DFT (PBEsol) run on NiCu3 (space group C2/m, monoclinic), O_i^0 defect, 32-site supercell, μ_Ni at the Ni-rich limit finished: formation energy = 0.37 eV
DFT (PBEsol) run on Ag2SnGeBr6 (space group R3, rhombohedral), V_Ge^0 defect, supercell size: 40 atoms finished: average nearest-neighbor outward relaxation at the defect site = -0.037 Å